Compound  Space group  System  Functional  Volume [Å³ per atom]
Hf2PtGe  P21/m  +1% biaxial strain in the (001) plane  PET-OMat-S (machine-learned potential)  19.2